Crystal & System & Theory & Remark & Fraction of the band's vibrational character from the assigned motion [%] \\
\hline
α-cristobalite SiO2(101) with 4.9 single silanols per nm² & band of the bend of OH bonded to Hf and Si (one mode per cell) at the reacting site after the step Ga-O-H* + HfCl4 → Ga-O-HfCl3* + HCl (earlier: GaMe3 binds at O-H and loses Me as CH4, then H2O replaces the grafted group's Me with OH, releasing CH4 (twice)), 1.6 nm² cell & r2SCAN+rVV10 & the product may have lower forms & 67 \\